* V_O near the interfaces of SiO2 on the two polar faces of 4H-SiC, 2.6 Å into the amorphous SiO2 from interface 1, the Si face, (0001), of 4H-SiC against SiO2: TASK (remark: one site in one model; the same calculation in HSE06 missed its lab check) (+2/0) charge transition level above the VBM of 4H-SiC 0.22 eV